crystal; case; method; remark; result
distorted, bare (100) slab of cubic TaN; "surface Ta atom (bonded to 5 N, and to Cl of the adsorbate; level with the adsorbate-free surface's top heavy atom) beside reacted Cl2 (split into 2 × Cl (on Ta)), coverage 0.65 per nm²"; r2SCAN+rVV10; "the thin slab distorts; the surface is metastable, as it has a lower form; other products may be lower"; "shortest bond length Ta-N 1.96 Å; longest bond length Ta-N 2.77 Å; bond length Ta-Cl (to the adsorbate) 2.35 Å"
(2×2) phase of fcc-site O on Ir(111) at 1/4 ML coverage; Ta atom (bonded to 5 N) of intact adsorbed Ta(NMe2)5, coverage 0.98 per nm²; r2SCAN+rVV10; at best metastable, as a reacted form is lower; "shortest bond length Ta-N 1.98 Å; longest bond length Ta-N 2.08 Å; height above the adsorbate-free surface's top heavy atom 3.3 Å"
InGaZnO₄ (amorphous, 6.9 surface OH per nm²); Ta atom (bonded to 5 N, and to O of the surface) of intact adsorbed Ta(NMe2)5, coverage 0.86 per nm²; r2SCAN+rVV10; "one small patch, and a learned potential made the glass; the surface is metastable, as it has a lower form; at best metastable, as a reacted form is lower"; "shortest bond length Ta-N 2.00 Å; longest bond length Ta-N 2.35 Å; bond length Ta-O (to the surface) 2.11 Å; height above the adsorbate-free surface's top heavy atom 1.6 Å"
pristine CoSi₂(111) terminated by a complete Si–Co–Si triple layer; Ta atom (bonded to 5 N) of intact adsorbed Ta(NMe2)5, coverage 0.91 per nm²; r2SCAN+rVV10; at best metastable, as a reacted form is lower; "shortest bond length Ta-N 1.98 Å; longest bond length Ta-N 2.37 Å; height above the adsorbate-free surface's top heavy atom 3.7 Å"